r²SCAN run on tetragonal LaRuAsO(100) slab (P4/nmm), thickness t = 4.1 Å finished: ionization potential = 4.15 eV
SCAN+rVV10 run on orthorhombic Ga6NP5 (C222), neutral interstitial O, 24-atom host supercell, chemical potentials taken from the elemental phases (remark: doubtful: it includes the strain energy of another functional's geometry) finished: E_f = -1.57 eV
BEEF-vdW run on monoclinic Y3Ag3Al8 (C2/m), Zn atom occupying an Al lattice site (5-fold site), 1/16 substitution (remark: doubtful: it includes the strain energy of another functional's geometry) finished: energy of substitution = -0.11 eV
r²SCAN run on hexagonal TaPd3 (P63/mmc) finished: cell parameter a = 5.504 Å, unit cell dimension c = 4.640 Å, volumetric mass density = 13.65 g/cm^3, average nearest-neighbour interatomic distance = 2.733 Å, minimum interatomic distance = 2.727 Å
MACE-MPA-0 (machine-learned potential) run on triclinic K2Sb2SeTe3 (P1), neutral Te antisite on the Se site, 32-atom host supercell, chemical potentials taken from the elemental phases finished: E_f = 0.36 eV
PBEsol+D3(BJ) run on InGa2Sb3 (C2221), (110) surface, 12.0 Å film (remark: doubtful: it includes the strain energy of another functional's geometry) finished: surface energy per unit area = 0.92 J/m2
r²SCAN run on IrCo2Cu2Al5 (C2/m), Si substituting for Al (next to 3 Al, 3 Co, 3 Cu and 2 Ir), 1 in 15 finished: mean density of states in a window of roughly ±0.4 eV centred on EF = 0.419 states/eV per atom
HSE06 run on tetragonal Sc4GeS3(100) slab (I4/mmm), thickness t = 13.1 Å finished: theoretical E_gap = 0.00 eV
OFR2 run on HfZr2Ti5N8 (R3m) finished: mean density of states in a window of roughly ±0.4 eV centred on EF = 0.403 states/eV per atom
r2SCAN+SOC run on rhombohedral Ti2NbMo3N6 (R3), Zr atom occupying a Ti lattice site (site 1 of 2), 1/8 substitution finished: mean density of states in a window of roughly ±0.4 eV centred on EF = 0.347 states/eV per atom
BLYP run on MnAu7 (I4/mmm), neutral Mn-on-Au antisite (site 2 of 3), 32-atom cell, Au-rich (remark: doubtful: it includes the strain energy of another functional's geometry) finished: E_f = -1.65 eV
LDA run on GaS (Pnnm), (100) surface, 10.4 Å film finished: CBM depth below vacuum = 4.48 eV
r2SCAN+SOC run on Cd4SSe3 (Pmm2), Al substituting for Cd (next to 1 S and 3 Se), 1 in 16 finished: theoretical maximum bandgap in the neighbourhood of the Fermi energy = 1.050 eV, theoretical energy of the lowest unoccupied state relative to the highest occupied state = 0.000 eV
r²SCAN run on hexagonal Ca3SeC3(11-20) slab (P-6m2), thickness t = 8.1 Å finished: surface energy per unit area = 0.82 J/m2
HSE06 run on rhombohedral Ga2AlB2As5 (R3m), Ge atom occupying a Ga lattice site (site 2 of 2), 1/6 substitution finished: energy of substitution = 1.68 eV
r2SCAN+rVV10 run on monoclinic lanthanum zinc titanate (P21/c), S atom occupying an O lattice site (site 3 of 3), 1/24 substitution finished: energy of substitution = 3.83 eV
PET-OMat-S (machine-learned potential) run on monoclinic SrCa5S6 (C2/m), Sb atom occupying a S lattice site (site 1 of 2), 1/18 substitution finished: energy of substitution = 3.96 eV
HSE06 run on orthorhombic Y3RhAlIn2Ge2 (Ama2) finished: mean density of states in a window of roughly ±0.4 eV centred on EF = 0.249 states/eV per atom
HISS run on cubic lanthanum polonide (Fm-3m) (remark: doubtful: the k-mesh, or the interpolation on it, may be too coarse) finished: mean density of states in a window of roughly ±0.4 eV centred on EF = 0.651 states/eV per atom
HSEsol run on tetragonal Pt2Ge (I4/mmm), neutral interstitial O, supercell of 24 atoms finished: mean density of states in a window of roughly ±0.4 eV centred on EF = 0.218 states/eV per atom
vdW-DF run on D022 NbPd3 (I4/mmm), Sr substituting for Nb, 1 in 9 (remark: doubtful: it includes the strain energy of another functional's geometry) finished: energy of substitution = -0.08 eV
TM run on triclinic AuSb2F12 (P-1), neutral interstitial H, supercell of 30 atoms (remark: doubtful: the average over energy may be far from the value at the Fermi level itself, and can even change the other way) finished: mean density of states in a window of roughly ±0.4 eV centred on EF = 0.210 states/eV per atom
TM run on rhombohedral Ga4AlP3As2 (R3m) finished: hole eff. mass (directional harmonic avg.) = 0.194 m₀
GGA-PBEsol run on tetragonal Pd5Se8 (I-4m2) finished: mean density of states in a window of roughly ±0.4 eV centred on EF = 0.457 states/eV per atom